First-principles data

At the GGA-PBEsol level, K2CdSnBi2 (P3m1) shows a ΔE_f of -0.21 eV/atom.
According to r²SCAN, the Sr-Y-In compound SrYIn4 (I-4m2, #119) has a ΔE_f of -0.45 eV/atom.
At the GGA-PBEsol level, the sodium strontium iridium hydride NaSrIrH6 (F-43m, #216) shows a ΔE_f of -0.60 eV/atom.
At the LDA level, TiAs2O6Cl2 (P-3, #147) shows a ΔE_f of -1.76 eV/atom.
According to HSE, AuMnSb (P4/nmm) (remark: not the ground state; doubtful) has a ΔE_f of -0.03 eV/atom.
According to revTPSS, RuIr7 (Fm-3m) has a ΔE_f of -0.02 eV/atom.
At the rMS-RPBEl level, C15 TaV2 (Fd-3m) shows a ΔE_f of -0.10 eV/atom.
According to r²SCAN, the magnesium tantalum nitride MgTaN2 (P4/mmm, #123) has a ΔE_f of -1.27 eV/atom.
According to MS0, the thallium cadmium lead bromide Tl2CdPbBr6 (R3, #146) (remark: doubtful: it includes the strain energy of another functional's geometry) has a ΔE_f of -0.93 eV/atom.
At the RPA@r2SCAN level, the Al-Sn compound Al4Sn (I4/m, #87) shows a ΔE_f of 0.11 eV/atom.
According to r²SCAN, the Ca-Au-Hg compound CaAuHg3 (I4mm, #107) has a ΔE_f of -0.34 eV/atom.
At the rev-vdW-DF2 level, AlGeS (R-3m, #166) shows a ΔE_f of -0.65 eV/atom.
According to r²SCAN, the Ti-Mo-Pt-Al compound TiMoPtAl5 (Pmm2, #25) has a ΔE_f of -0.53 eV/atom.
According to r²SCAN, ordered Ba0.75Sr0.25IBr (Pm, #6) has a ΔE_f of -2.46 eV/atom.
According to MACE-MPA-0 (machine-learned potential), the titanium indium carbide Ti3InC (Cmmm, #65) has a ΔE_f of -0.49 eV/atom.
According to LDA, the Ru-Zn-Ga-Al compound RuZnGaAl (F-43m, #216) has a ΔE_f of -0.17 eV/atom.